compound; space group; system; theory; result
Ti17CuAg9; I4mm; -; HSE06; N(E) within ~0.4 eV of EF 0.454 states/eV per atom
GaZnMg; P-6m2; Li on the Zn site, 1 out of 12; HSE06; N(E) within ~0.4 eV of EF 0.265 states/eV per atom
Rh4Co; C2/m; (001) surface, 11.2 Å film; PBEsol+DMFT; "largest screened d-shell local moment in the paramagnetic phase 0.937 Bohr magnetons; largest instantaneous d-shell moment m_inst 1.722 Bohr magnetons; mass enhancement m*/m 1.662"
Ag5Pt2; -; (100) film, parent-cubic {310} orientation, thickness of about 9 Å, with replacement of the outermost silver by mercury; r²SCAN; calculated bandgap 0.00 eV